{"compound": "Lu3 Pd1", "space_group": "No. 62", "method": "r²SCAN", "highest magnetic moment on any atom [μB]": 0.05, "μ0M [T]": 0.06, "abs((N_↑ − N_↓)/(N_↑ + N_↓)) at EF [%]": 3, "FM stabilisation energy against the most favourable competing order [meV per magnetic atom]": 5}
{"compound": "(331)-oriented Au2 In1 Pr1 surface", "space_group": "No. 225", "method": "r²SCAN", "workfunction [eV]": 3.69}